We ran SevenNet-0 (machine-learned potential) on HfN₅Ti₂Zr₂ (I4/mmm, tetragonal) (+2.4% isotropic strain within the (110) plane) and found that its E(ε) − E(0) is 20.64 meV atom⁻¹ and its mean in-plane normal stress in the tension-positive convention is 11.48 GPa.
When GaAlSb2 (R3m) (+1.5% biaxial strain in the (0001) plane, other dimensions held) is calculated with PET-MAD-S 1.6 (machine-learned potential), the E(ε) − E(0) is 4.856 meV atom⁻¹ and the mean in-plane normal stress in the tension-positive convention is 1.720 GPa.
When orthorhombic HNaO (+3% isotropic strain within the (001) plane) is calculated with DFT (PBEsol), the E(ε) − E(0) is 3.323 meV atom⁻¹ and the mean in-plane normal stress in the tension-positive convention is 1.763 GPa.
We ran PET-MAD-S 1.6 (machine-learned potential) on GeSi₅W₃ (Fmm2, orthorhombic) (+4.5% isotropic strain within the (001) plane) and found that its E(ε) − E(0) is 66.96 meV atom⁻¹ and its mean in-plane normal stress in the tension-positive convention is 16.30 GPa.
We ran MACE-MPA-0 (machine-learned potential) on HfS₄Sn (Imma, orthorhombic) (-0.75% isotropic strain within the (010) plane) and found that its E(ε) − E(0) is 0.776 meV atom⁻¹ and its mean in-plane normal stress in the tension-positive convention is -0.698 GPa.
When Ge₆Ta₃V₇ (P-62m, hexagonal) (biaxially strained by +4.5% in the (10-10) plane, cell otherwise fixed) is calculated with SevenNet-0 (machine-learned potential), the E(ε) − E(0) is 58.32 meV atom⁻¹ and the mean in-plane normal stress in the tension-positive convention is 12.24 GPa.
We ran GFN1-xTB (tight binding) on B20 CoSi (P2₁3, cubic) (sheared by +3% between the [001] and [110] axes) and found that its E(ε) − E(0) is 2.159 meV atom⁻¹ and its shear stress is 1.975 GPa.
We ran SevenNet-0 (machine-learned potential) on Mg₃O₈Si₂Zn (R-3m, rhombohedral) (+1.6% isotropic strain within the (0001) plane) and found that its E(ε) − E(0) is 5.485 meV atom⁻¹ and its mean in-plane normal stress in the tension-positive convention is 5.487 GPa.
When BaBi₂Mg₂ (P-3m1, trigonal) (+1.5% isotropic strain within the (0001) plane) is calculated with PBE+D3(BJ), the E(ε) − E(0) is 3.226 meV atom⁻¹ and the mean in-plane normal stress in the tension-positive convention is 1.032 GPa.
When O₂PbSn (Cmc2₁, orthorhombic) (+4.5% isotropic strain within the (001) plane) is calculated with vdW-DF-C09, the E(ε) − E(0) is 22.34 meV atom⁻¹ and the mean in-plane normal stress in the tension-positive convention is 4.120 GPa.
We ran SevenNet-0 (machine-learned potential) on Mg₂O₇Zn₅ (Cm, monoclinic) (biaxially strained by +2.4% in the (001) plane, cell otherwise fixed) and found that its E(ε) − E(0) is 12.32 meV atom⁻¹ and its mean in-plane normal stress in the tension-positive convention is 6.335 GPa.
We ran PBE+D3(BJ) on Mo₂S₃Te₅W₂ (Pm, monoclinic) (uniaxial strain ∥ [100]: -0.75%) and found that its E(ε) − E(0) is 0.665 meV atom⁻¹ and its uniaxial stress σ (positive in tension) is -1.182 GPa.
We ran GFN1-xTB (tight binding) on GeSi₇Sn₂ (Imm2, orthorhombic) (sheared by +1.5% between the [001] and [100] axes) and found that its E(ε) − E(0) is 0.610 meV atom⁻¹ and its shear stress is 0.554 GPa.
When KMgNiO6I (P312) (+3.6% biaxial strain in the (0001) plane) is calculated with CHGNet 0.3.0+D3(BJ) (machine-learned potential), the E(ε) − E(0) is 21.61 meV atom⁻¹ and the mean in-plane normal stress in the tension-positive convention is 6.147 GPa.
We ran DFT (PBE) on Ag₂BrCl (Imma, orthorhombic) (+1.2% isotropic strain within the (001) plane) and found that its E(ε) − E(0) is 0.618 meV atom⁻¹ and its mean in-plane normal stress in the tension-positive convention is 0.426 GPa.
We ran MACE-MPA-0 (machine-learned potential) on HfN₆Nb₅ (P-6m2, hexagonal) (uniaxial strain ∥ [11-20]: +2.4%) and found that its E(ε) − E(0) is 8.648 meV atom⁻¹ and its uniaxial stress σ (positive in tension) is 10.47 GPa.
We ran MACE-MPA-0 (machine-learned potential) on AlIn₄P₂Sb₃ (Imm2, orthorhombic) (-0.5% isotropic strain within the (001) plane) and found that its E(ε) − E(0) is 0.273 meV atom⁻¹ and its mean in-plane normal stress in the tension-positive convention is -0.286 GPa.
When a sheet of Mo₂S₃Se (isotropic in-plane strain of -2.4%) is calculated with DFT (r2SCAN), the E(ε) − E(0) is 19.57 meV atom⁻¹ and the average in-plane stress (tensile positive) is -4.438 N/m.
When CuPt7 (Fm-3m) (+1% uniaxial strain along [110]) is calculated with GFN1-xTB (tight binding), the E(ε) − E(0) is 0.101 meV atom⁻¹ and the uniaxial stress σ (positive in tension) is 0.227 GPa.
We ran MACE-MPA-0 (machine-learned potential) on GaPO4 (I-4) (+3.6% uniaxial strain along [110]) and found that its E(ε) − E(0) is 2.342 meV atom⁻¹ and its uniaxial stress σ (positive in tension) is 1.341 GPa.
When Al₂AsSb (R3m, rhombohedral) (uniaxially strained by +3% along [11-20], zero transverse strain) is calculated with SevenNet-0 (machine-learned potential), the E(ε) − E(0) is 5.866 meV atom⁻¹ and the uniaxial stress σ (positive in tension) is 2.293 GPa.
We ran PET-MAD-S 1.6 (machine-learned potential) on Co₂InSb (P2₁, monoclinic) (uniaxially strained by +1.5% along [001], zero transverse strain) and found that its E(ε) − E(0) is 1.757 meV atom⁻¹ and its uniaxial stress σ (positive in tension) is 2.403 GPa.
We ran SevenNet-l3i5 (machine-learned potential) on O₈Si₃Ti (P3m1, trigonal) (+1.5% isotropic strain within the (10-10) plane) and found that its E(ε) − E(0) is 4.707 meV atom⁻¹ and its mean in-plane normal stress in the tension-positive convention is 2.655 GPa.
When SiO2 (P6222) (+1.5% biaxial strain in the (10-10) plane) is calculated with DFT (PBE) (remark: doubtful), the E(ε) − E(0) is 3.876 meV atom⁻¹.
We ran PET-OMat-S (machine-learned potential) on CdKSb (P4/nmm, tetragonal) (biaxially strained by +3% in the (001) plane, cell otherwise fixed) and found that its E(ε) − E(0) is 8.880 meV atom⁻¹ and its mean in-plane normal stress in the tension-positive convention is 1.308 GPa.
When N₃Sc₂Y (I4/mmm, tetragonal) (biaxially strained by -2.25% in the (110) plane, cell otherwise fixed) is calculated with CHGNet 0.3.0 (machine-learned potential), the E(ε) − E(0) is 16.45 meV atom⁻¹ and the mean in-plane normal stress in the tension-positive convention is -9.504 GPa.
We ran DFT (PBEsol) on cubic BaO₃Sn (Pm-3m, cubic) (uniaxial strain ∥ [110]: -0.75%) and found that its E(ε) − E(0) is 0.651 meV atom⁻¹ and its uniaxial stress σ (positive in tension) is -1.841 GPa.
We ran PET-OMAD-S (machine-learned potential) on CaGa₂S₄ (Cccm, orthorhombic) (uniaxial strain ∥ [100]: -1.5%) and found that its E(ε) − E(0) is 1.738 meV atom⁻¹ and its uniaxial stress σ (positive in tension) is -1.728 GPa.
When HfVSe4 (Cmmm) (+2% uniaxial strain along [100]) is calculated with PET-OMat-S (machine-learned potential), the E(ε) − E(0) is 3.284 meV atom⁻¹ and the uniaxial stress σ (positive in tension) is 2.187 GPa.
We ran DFT (PBEsol) on HfTiO4 (I-4m2) (+1% uniaxial strain along [001]) and found that its E(ε) − E(0) is 0.425 meV atom⁻¹ and its uniaxial stress σ (positive in tension) is 1.264 GPa.
When GeSSnTe (R3m, rhombohedral) (biaxially strained by -3.6% in the (0001) plane, cell otherwise fixed) is calculated with rev-vdW-DF2, the E(ε) − E(0) is 25.29 meV atom⁻¹ and the mean in-plane normal stress in the tension-positive convention is -4.426 GPa.
We ran EAM (force field) on B2 AlNi (uniaxial strain ∥ [111]: +2%) and found that its E(ε) − E(0) is 2.431 meV atom⁻¹ and its uniaxial stress σ (positive in tension) is 2.803 GPa.